{"formula": "NiPtMnCo2Al5", "sg": "Pm", "xc": "DFT (PBEsol)", "mass density [g/cc]": 7.713, "⟨dNN⟩ [Å]": 2.471, "a [Å]": 6.434, "b-axis lattice constant [Å]": 2.860, "avg. 1NN shell distance (Al site) [Å]": 2.639}
{"formula": "mercury lead oxide (HgPbO3)", "sg": "R32", "case": "ε_biax = -2% in the (0001) plane", "xc": "DFT (PBE)", "remark": "doubtful", "electronic DOS in a window of about ±0.2 eV centered on the Fermi energy [states/eV per atom]": 0.154}